DFT results

GeSc2Se2Te2 (I-4m2) | PBE | energy of formation -0.98 eV per atom
SnPb4SeTe4 (R3m) | PET-OMAD-S (machine-learned potential) | energy of formation -0.38 eV per atom
Ga3V3N8 (P-6) | LDA | energy of formation -0.78 eV per atom
Ge2BiSbS5 (R3m) | r²SCAN (remark: doubtful: it includes the strain energy of another functional's geometry) | energy of formation -0.21 eV per atom
Li2SbNbO6 (R-3) | r²SCAN | energy of formation -2.30 eV per atom
TiRuCN (Cm) | PBEsol | energy of formation -0.46 eV per atom
TiTaSi4 (Amm2) | PBEsol | energy of formation -0.52 eV per atom
CoCu2 (Fm-3m) | PBE | energy of formation 0.66 eV per atom
InAl2GaO6 (R3) | MACE-MPA-0 (machine-learned potential) | energy of formation -2.46 eV per atom
Nb2SiAs (P6_3/mmc) | LDA (remark: doubtful: it includes the strain energy of another functional's geometry) | energy of formation -0.50 eV per atom
In2AsPO8 (C2) | PBE | energy of formation -1.58 eV per atom
HfNb7N8 (P2/m) | PBE (remark: doubtful: it includes the strain energy of another functional's geometry) | energy of formation -1.10 eV per atom